Simulation summary

r2SCAN+U gives LiCoV4O8 (Imm2) a volumetric mass density of 4.55 g/cm³ and an energy relative to the most stable decomposition products of 13 meV/atom.
r2SCAN meta-GGA gives Sc2Ni12P7 (P-6) a volumetric mass density of 6.82 g/cm³, an energy relative to the most stable decomposition products of -27 meV/atom, an atomisation energy per atom of 4.97 eV atom⁻¹ and a DOS(E_F) of 0.52 per eV per atom.
r2SCAN meta-GGA gives GdY7Si8O28 (P2) a volumetric mass density of 4.19 g/cm³, an energy relative to the most stable decomposition products of 1 meV/atom and an atomisation energy per atom of 6.90 eV atom⁻¹.
r2SCAN meta-GGA predicts that Rb4Ir4Pt4Ge3SiAs4 (P4mm) has a volumetric mass density of 8.70 g/cm³, an energy relative to the most stable decomposition products of 55 meV/atom, an atomisation energy per atom of 4.61 eV atom⁻¹ and a DOS(E_F) of 0.40 per eV per atom.
r2SCAN meta-GGA predicts that Lu2Mg7 (R3m) has a volumetric mass density of 3.93 g/cm³, an energy relative to the most stable decomposition products of 37 meV/atom and a DOS(E_F) of 0.61 per eV per atom.
r2SCAN meta-GGA predicts that SbO(AsO4) (P41212) has a volumetric mass density of 4.52 g/cm³, an energy relative to the most stable decomposition products of -71 meV/atom and an atomisation energy per atom of 4.14 eV atom⁻¹.
r2SCAN+rVV10 predicts that PrClF2 (R-3m) has a volumetric mass density of 4.91 g/cm³.
r2SCAN meta-GGA predicts that ZnAlP3 (Pnn2) has a volumetric mass density of 3.06 g/cm³, an energy relative to the most stable decomposition products of 93 meV/atom and an atomisation energy per atom of 3.45 eV atom⁻¹.
r2SCAN meta-GGA gives AlHf6Ge13O38(AsO4) (P1) a volumetric mass density of 5.37 g/cm³, an energy relative to the most stable decomposition products of 78 meV/atom and an atomisation energy per atom of 5.74 eV atom⁻¹.
r2SCAN meta-GGA gives CaPd3O4 (Pm-3n) a volumetric mass density of 7.35 g/cm³, an energy relative to the most stable decomposition products of -103 meV/atom, an atomisation energy per atom of 4.56 eV atom⁻¹ and a DOS(E_F) of 0.13 per eV per atom.
r2SCAN meta-GGA gives ThPt3 (P63/mmc) a volumetric mass density of 18.01 g/cm³, an atomisation energy per atom of 6.89 eV atom⁻¹ and a DOS(E_F) of 0.292 per eV per atom.
r2SCAN+U gives CaCu3O4 (Pm-3n) a volumetric mass density of 5.71 g/cm³ and an energy relative to the most stable decomposition products of -10 meV/atom.
r2SCAN meta-GGA gives Ti10Hg7N6 (P2/m) a volumetric mass density of 9.51 g/cm³, an energy relative to the most stable decomposition products of 32 meV/atom, an atomisation energy per atom of 4.53 eV atom⁻¹ and a DOS(E_F) of 0.47 per eV per atom.
r2SCAN meta-GGA gives trivanadium heptaoxide (I4/mmm) a volumetric mass density of 3.80 g/cm³, an energy relative to the most stable decomposition products of 5 meV/atom, an atomisation energy per atom of 5.92 eV atom⁻¹ and a DOS(E_F) of 0.11 per eV per atom. Measurements on V3O7 (C2/c) find a density of 3.61 g/cm³.
r2SCAN meta-GGA gives Sr15Fe2Ti8O35 (C2/c) a volumetric mass density of 5.11 g/cm³, an energy relative to the most stable decomposition products of 9 meV/atom and an atomisation energy per atom of 6.08 eV atom⁻¹.
r2SCAN+U predicts that rhodium orthovanadate (P2/c) has a volumetric mass density of 6.10 g/cm³, an energy relative to the most stable decomposition products of 34 meV/atom and a DOS(E_F) of 0.06 per eV per atom.